Simulation summary

We ran r2SCAN ΔSCF on Ta on Zr's site in monoclinic ZrO2 [P21/c] (charge +1, atom: Zr with 7 O at 2.05 to 2.25 Å, 3.9 Å from the defect) (remark: such values missed their lab check, which had only other elements) and found that its ΔBE(Zr 3d) vs. defect-free bulk is 0.24 eV, its initial-state term of ΔEB(Zr 3d) (defective minus perfect crystal) is 0.25 eV and its final-state term of the Zr 3d CLS (referenced to the defect-free bulk) is -0.01 eV.
When a Zr atom (bonded to 6 O at 2.01 to 2.45 Å; 2.2 Å from the defect's centre; 2.8 Å into the amorphous ZrO2 from the interface) at an O vacancy (charge 0; 1.7 Å into the amorphous ZrO2 from the interface) in a stack of amorphous Al₂O₃ with an amorphous ZrO₂ overlayer is calculated with r2SCAN ΔSCF on HSE06 geometries (remark: atoms' shifts narrowly missed their lab check; one small model of the interface), the ΔBE (Zr 3d, same atom, with defect minus without) is -0.61 eV.
We ran PBEsol ΔSCF on r2SCAN geometries on a Zr atom (bonded to 6 O at 2.02 to 2.16 Å; 3.4 Å from the defect's centre; 3.0 Å into the orthorhombic Hf0.5Zr0.5O2 from the electrode's outer plane that the polarization points towards) at Cl on O's site (1.5 Å into the orthorhombic Hf0.5Zr0.5O2 from the electrode's outer plane that the polarization points towards) in a stack of metal–insulator–metal stack of o-Hf₀.₅Zr₀.₅O₂ and two W(001) contacts, enriched in oxygen by 6.0 atoms per nm² (remark: atoms' shifts narrowly missed their lab check; one small model of the interface; the stack has a lower, rebuilt form; includes a wider rearrangement of the stack; without the defect, a final state screened by an electron from the metal, up to 1 eV under the poorly screened one; a final state screened by an electron from the metal, up to 1 eV under the poorly screened one) and found that its ΔBE (Zr 3d, same atom, with defect minus without) is 0.21 eV, its ΔEB^initial(Zr 3d) vs. the same atom without the defect is 0.10 eV and its final-state relaxation contribution to the Zr 3d BE shift vs. the same atom with no defect is 0.11 eV.
When Al on Hf's site next to interstitial H in HfZrO4 [Pc] (polar orthorhombic phase, Hf and Zr in alternate (001) planes, charge -2, atom: Zr with 1 H at 1.97 Å and 7 O at 2.04 to 2.39 Å, 2.0 Å from the defect) is calculated with PBEsol ΔSCF on r2SCAN geometries (remark: such values missed their lab check, which had only other elements), the ΔBE(Zr 3d) vs. defect-free bulk is -0.59 eV.
We ran HSE06 ΔSCF on r2SCAN geometries on Zr on Hf's site next to interstitial O in monoclinic HfO2 [P21/c] (charge -2, atom: Zr with 8 O at 2.08 to 2.52 Å, part of the defect) (remark: such values missed their lab check, which had only other elements) and found that its Zr 3d core-level binding energy shift relative to substitutional Zr on the Hf site in charge state 0 is -0.48 eV.
When a Zr atom (bonded to 6 O at 2.01 to 2.29 Å; 2.2 Å from the defect's centre; 3.7 Å into the orthorhombic Hf0.5Zr0.5O2 from the interface) at an O vacancy (charge +1; spin moment 1 μB; 3.0 Å into the orthorhombic Hf0.5Zr0.5O2 from the interface) in a stack of orthorhombic Hf₀.₅Zr₀.₅O₂(100)/amorphous SiO₂ stack is calculated with r2SCAN ΔSCF on HSE06 geometries (remark: atoms' shifts narrowly missed their lab check; one small model of the interface; the alloy is an ordered stand-in; the mean of any spin-split line; includes a move of the unpaired electrons, which photoemission may not show), the core-level Zr 3d binding-energy shift (relative to the mean line inside the orthorhombic Hf0.5Zr0.5O2 without the defect) is -0.80 eV.
When the complex formed by substitutional C on the O site and substitutional Zr on the Si site in quartz (silicon(IV) oxide) [No. 154] (charge +2, atom: Zr with 5 O at 1.88 to 2.57 Å and 1 C at 2.24 Å, part of the defect) is calculated with HSE06 ΔSCF on r2SCAN geometries (remark: such values missed their lab check, which had only other elements), the Zr 3d core-level binding energy shift relative to substitutional Zr on the Si site in charge state 0 is 2.21 eV.
When a Zr atom (bonded to 5 O at 1.94 to 2.32 Å; 3.4 Å into the amorphous ZrO2 from the electrode's outer plane) in a stack of amorphous ZrO₂ capacitor with TiN(001) electrodes and 5.2 excess O atoms per nm² is calculated with PBEsol ΔSCF on r2SCAN geometries (remark: atoms' shifts narrowly missed their lab check; one small model of the interface; a final state screened by an electron from the metal, up to 1 eV under the poorly screened one; the shift's zero is unsure by a few tenths of an eV), the Zr 3d binding energy shift relative to the average in amorphous ZrO₂ at 3 to 5.5 Å from the metal is -0.04 eV, the Zr 3d core-level shift in the initial-state approximation with respect to the mean line in the amorphous ZrO₂ between 3 and 5.5 Å from the metal is 0.05 eV and the final-state part of the Zr 3d CLS (vs. a-ZrO₂ mean, 3–5.5 Å from the metal) is -0.09 eV.
When substitutional Al on the Si site in zircon (ZrSiO₄) (charge -1, atom: Zr with 8 O at 2.14 to 2.30 Å, 3.0 Å from the defect) is calculated with r2SCAN ΔSCF (remark: such values missed their lab check, which had only other elements), the ΔBE(Zr 3d) vs. defect-free bulk is -0.47 eV, the initial-state term of ΔEB(Zr 3d) (defective minus perfect crystal) is -0.47 eV and the final-state term of the Zr 3d CLS (referenced to the defect-free bulk) is 0.00 eV.